Within DFT (r2SCAN), MnGeSi₂N₅ [P-1] is found to have a largest site-resolved magnetic moment of 3.18 Bohr magnetons, a μ_0M of 0.00 T and an energy change from FM to the most stable non-FM ordering of -116 meV per magnetic atom.

Within DFT (r2SCAN), AlMo₃N₅ [Cmcm] (remark: the magnetic order is undecided) is found to have a largest site-resolved magnetic moment of 0.91 Bohr magnetons, a μ_0M of 0.00 T, an absolute spin polarisation at the Fermi level of 0.00 % and an energy change from FM to the most stable non-FM ordering of -3 meV per magnetic atom.